Q: What does HSE06 on r2SCAN geometries give for an O atom (neighbours Ga at 1.87 Å (which has 4 O), Ga at 1.91 Å (4 O), Ga at 2.01 Å (4 O); 2.73 Å from the defect) at an O vacancy with one H 2.6 Å away (charge 0; as H on metal; the missing O was bonded to 1 Ga and 3 Zn; the metals nearest to the vacant site are Ga at 2.0 Å, Zn at 2.3 Å, Zn at 2.6 Å, Zn at 2.8 Å and Zn at 3.3 Å) in low-density amorphous InGaZnO<sub>4</sub> (5.53 g/cm³) (remark: not checked against measurements; a learned potential made the glass; the structure isn't a minimum in HSE06; it may ionize in a larger cell; this form is never the stable one in HSE06)?
A: The isotropic ¹⁷O hyperfine coupling is -86.8 MHz, the principal ¹⁷O hyperfine value (smallest in size) is -80.2 MHz, the principal ¹⁷O hyperfine value (middle in size) is -80.4 MHz and the principal ¹⁷O hyperfine value (largest in size) is -99.7 MHz.